Computed values

[rVV10] Hf2SiAsTe2 (P-4m2) (remark: without LO-TO splitting): highest optical phonon frequency at Γ = 321 cm⁻¹
[PBEsol] Cr3Rh7 (C2/m) (remark: not the ground state; without LO-TO splitting): highest optical phonon frequency at Γ = 254 cm⁻¹
[PET-OMAD-S+D3(BJ) (machine-learned potential)] InAl4PAs4 (Cm) (remark: without LO-TO splitting): highest optical phonon frequency at Γ = 424 cm⁻¹
[MACE-MPA-0 (machine-learned potential)] Mn2Ga3 (#83) (remark: without LO-TO splitting): highest optical phonon frequency at Γ = 207 cm⁻¹
[MACE-MPA-0 (machine-learned potential)] IrCo5Ni (#107) (remark: without LO-TO splitting): highest optical phonon frequency at Γ = 222 cm⁻¹
[PBEsol] YSc2N (#166) (remark: without LO-TO splitting): highest optical phonon frequency at Γ = 441 cm⁻¹
[PBEsol] AuCu3 (#47) (remark: without LO-TO splitting): highest optical phonon frequency at Γ = 233 cm⁻¹
[PBEsol] PtPdCu2 (#225) (remark: without LO-TO splitting): highest optical phonon frequency at Γ = 222 cm⁻¹